compound	symmetry	theory	energy separation between the two highest valence bands [eV]
monoclinic K2B2S7	C2/c, #15	DFT-r2SCAN	0.04
monoclinic SrSn3S4	Pm, #6	r2SCAN+rVV10	0.49
orthorhombic C2H8N2S2Zn2	Pbca, #61	r2SCAN+rVV10	0.00
thomsenolite (NaCaAlF6·H2O)	-	DFT-r2SCAN	0.00
Tl3ErI6	C2	r2SCAN+rVV10	0.36
monoclinic SnSi(PO4)2	C2/m, #12	DFT-r2SCAN	0.58
cubic Na10CaSn12	I-43m, #217	DFT-r2SCAN	0.00
monoclinic Li2CeSc2Se6	C2/m, #12	DFT-r2SCAN	0.01
monoclinic Si(NH3)2F4	P21/c, #14	r2SCAN+rVV10	0.01
K4SrU3O12	Im-3m	DFT-r2SCAN	0.00
tetragonal sodium aluminate (NaAlO2)	P41212, #92	DFT-r2SCAN	0.32
Tl2CdGeS4	I-42m	r2SCAN+rVV10	0.88
orthorhombic trisodium phosphate (Na3PO4)	Pmn21, #31	DFT-r2SCAN	0.00
orthorhombic Pb2TiO4	Pnma, #62	DFT-r2SCAN	0.00
monoclinic Na2BaAs4	C2/c, #15	r2SCAN+rVV10	0.30
monoclinic SrBiBS4	P21/m, #11	DFT-r2SCAN	0.18
rhombohedral Ca2BN2Cl	R-3m, #166	DFT-r2SCAN	0.38
monoclinic nitronium hexafluoroarsenate ((NO2)AsF6)	C2/m, #12	r2SCAN+rVV10	0.03
cubic BaCaAgBi	F-43m, #216	r2SCAN+rVV10	1.60
rhombohedral AgSbS3	R-3, #148	r2SCAN+rVV10	0.00
monoclinic zinc pyrophosphate (Zn2P2O7)	C2, #5	DFT-r2SCAN	0.13
orthorhombic Na2NHSO3	Pccn, #56	DFT-r2SCAN	0.00
orthorhombic Ag2InF5	Pnma, #62	DFT-r2SCAN	0.00
rhombohedral K3La3ZrSe8	R-3m, #166	r2SCAN+rVV10	0.00
trigonal barium dodecahydro-closo-dodecaborate (BaB12H12)	P31c, #159	DFT-r2SCAN	0.00
rhombohedral BiCd3GaO6	R3m, #160	DFT-r2SCAN	0.85
monoclinic Mg2SbH	P21/m, #11	DFT-r2SCAN	0.25
triclinic C12H24CdCl6N4O2	P-1, #2	r2SCAN+rVV10	0.06
monoclinic Cs2Hg3I8	Cm, #8	r2SCAN+rVV10	0.03
Rb2NbOCl5	I4mm	r2SCAN+rVV10	0.00
tetragonal CdAlBO4	I-4, #82	DFT-r2SCAN	0.09
trigonal ScTiSbO6	P-31c, #163	DFT-r2SCAN	0.00